Task: estimate the r2SCAN+rVV10 result for a C atom (in C3H9Si; bonded to 3 H and Si; one of 3 alike) of the adsorbed product of the step Si-H* + SiMe3(NMe2) → Si-SiMe3* + HNMe2 on H-terminated Si(111) (one H per top-layer Si atom) (coverage 0.87 per nm²) (remark: the product may have lower forms).
Answer: r(C-H) 1.09 Å, r(C-Si) 1.87 Å and vertical position with respect to the top non-H surface atom prior to adsorption 3.2 Å

Q: What does r2SCAN+rVV10 give for a C atom (in a molecule with no bond to the surface; bonded to H and 2 C) of intact adsorbed acetylacetone (enol) on α-cristobalite SiO₂(101) surface with 4.9 single silanol groups per nm² (coverage 0.61 per nm²)?
A: The r(C-H) is 1.08 Å, the smallest bond length d(C–C) is 1.37 Å, the largest bond length d(C–C) is 1.42 Å and the vertical position with respect to the top non-H surface atom prior to adsorption is 1.8 Å.

Q: What does r2SCAN+rVV10 give for a C atom (in C5H5; bonded to H and 2 C, and to Ru of the surface; one of 4 alike) of the adsorbed product of the step RuCp2 → Ru(C5H5)* + C5H5* on bare Ru(0001) (coverage 0.99 per nm²) (remark: the product may have lower forms)?
A: The r(C-H) is 1.08 Å, the smallest bond length d(C–C) is 1.45 Å, the largest bond length d(C–C) is 1.47 Å, the adsorbate–surface C–Ru bond length is 2.17 Å and the vertical position with respect to the top non-H surface atom prior to adsorption is 2.1 Å.

Task: estimate the r2SCAN+rVV10 result for a C atom (in C6H16HfN2; bonded to 3 H and C; one of 2 alike) of the adsorbed product of the step N-H* + N-Hf(NEtMe)3* → (N)2Hf(NEtMe)2* + HNEtMe (earlier: Hf(NEtMe)4 binds at N-H and loses NEtMe as HNEtMe) on Si₃N₄(0001) (β phase, NH₂: 6.0 nm⁻², NH: 6.0 nm⁻²) (coverage 0.67 per nm²) (remark: the product may have lower forms).
Answer: r(C-H) 1.09 Å, interatomic distance between bonded C atoms 1.53 Å and vertical position with respect to the top non-H surface atom prior to adsorption 3.1 Å

Task: estimate the r2SCAN+rVV10 result for a C atom (in C13H17HfO; bonded to H, 2 C and Hf; C-C 1.45 to 1.46 Å, C-Hf 2.49 Å) of the adsorbed product of the step O-H* + Hf(MeCp)2Me(OMe) → O-Hf(MeCp)2(OMe)* + CH4 on hydroxylated α-Al₂O₃(0001) surface with 15.3 bridging OH groups per nm² (coverage 0.73 per nm²) (remark: the product may have lower forms).
Answer: r(C-H) 1.09 Å and vertical position with respect to the top non-H surface atom prior to adsorption 2.7 Å

Task: estimate the r2SCAN+rVV10 result for a C atom (bonded to H, O and 2 C) of intact adsorbed iPrOH on hydroxylated monoclinic HfO2(-111), with 2.3 terminal OH and 2.3 bridging OH per nm² (coverage 0.76 per nm²).
Answer: r(C-H) 1.09 Å, r(C-O) 1.45 Å, smallest bond length d(C–C) 1.51 Å, largest bond length d(C–C) 1.52 Å and vertical position with respect to the top non-H surface atom prior to adsorption 1.4 Å

Task: estimate the r2SCAN+rVV10 result for a C atom (bonded to H, 2 C and Ti; one of 10 alike) of gaseous bis(cyclopentadienyl)dimethyltitanium (TiCp2Me2) (isolated molecule).
Answer: r(C-H) 1.08 Å, smallest bond length d(C–C) 1.41 Å, largest bond length d(C–C) 1.42 Å and r(C-Ti) 2.38 Å

Q: What does r2SCAN+rVV10 give for a C atom (bonded to 2 H and 2 C; one of 2 alike) of intact adsorbed BuSH on bare CoSi2(111), ending in a Si-Co-Si trilayer (coverage 0.91 per nm²)?
A: The r(C-H) is 1.10 Å, the smallest bond length d(C–C) is 1.52 Å, the largest bond length d(C–C) is 1.53 Å and the vertical position with respect to the top non-H surface atom prior to adsorption is 3.8 Å.

Q: What does r2SCAN+rVV10 give for a C atom (in C2H6FSi; bonded to 3 H and Si; one of 2 alike) of reacted SiMe3F (split into C2H6FSi (on Ru) and CH3 (on Ru)) on bare RuAl(110) (coverage 1.00 per nm²) (remark: other products may be lower)?
A: The r(C-H) is 1.09 Å, the r(C-Si) is 1.88 Å and the vertical position with respect to the top non-H surface atom prior to adsorption is 3.6 Å.

Task: estimate the r2SCAN+rVV10 result for a C atom (bonded to H and 2 O, and to O of the surface) of intact adsorbed HCOOH on bare, unpassivated (1̄11) surface of the monoclinic polymorph of ZrO₂ (coverage 0.75 per nm²) (remark: at best metastable, as a reacted form is lower).
Answer: r(C-H) 1.10 Å, shortest C–O bond 1.33 Å, largest bond length d(C–O) 1.48 Å, adsorbate–surface C–O bond length 1.41 Å and vertical position with respect to the top non-H surface atom prior to adsorption 0.9 Å

Task: estimate the r2SCAN+rVV10 result for a C atom (in C14H17Ru; bonded to 2 H and 2 C; one of 2 alike) of the adsorbed product of the step Ru(EtCp)2 → C14H17Ru* + H* (Ru(EtCp)2 dissociates at a C-H bond of an ethyl's CH3) on bare Ir(111) (coverage 0.98 per nm²) (remark: the product may have lower forms).
Answer: r(C-H) 1.10 Å, smallest bond length d(C–C) 1.49 Å, largest bond length d(C–C) 1.53 Å and vertical position with respect to the top non-H surface atom prior to adsorption 3.4 Å

Task: estimate the r2SCAN+rVV10 result for a C atom (in CH3; bonded to 3 H, and to Si of the surface) of reacted AlMe3 (split into C2H6Al (on Ge) and CH3 (on Si)) on hydrogen-passivated Si₀.₅Ge₀.₅(100)-2×1 surface (one H on each dimer atom) (coverage 0.82 per nm²) (remark: one random arrangement of the alloy; other products may be lower).
Answer: r(C-H) 1.09 Å, adsorbate–surface C–Si bond length 1.87 Å and vertical position with respect to the top non-H surface atom prior to adsorption 1.6 Å

Q: What does r2SCAN+rVV10 give for a C atom (in CH4GaO; bonded to 3 H and Ga) of the adsorbed product of the step O-GaMe2* + H2O → O-GaMe(OH)* + CH4 (earlier: GaMe3 binds at O-H and loses Me as CH4) on a-InGaZnO₄ functionalized with OH at 6.9 groups/nm² (coverage 0.86 per nm²) (remark: one small patch, and a learned potential made the glass; the surface is metastable, as it has a lower form; the product may have lower forms)?
A: The r(C-H) is 1.09 Å, the r(C-Ga) is 1.93 Å and the vertical position with respect to the top non-H surface atom prior to adsorption is 2.7 Å.

Q: What does r2SCAN+rVV10 give for a C atom (bonded to 3 H and C; one of 2 alike) of intact adsorbed 3-hexyne on pristine molybdenum (110) substrate (coverage 0.89 per nm²)?
A: The r(C-H) is 1.09 Å, the interatomic distance between bonded C atoms is 1.52 Å and the vertical position with respect to the top non-H surface atom prior to adsorption is 3.7 Å.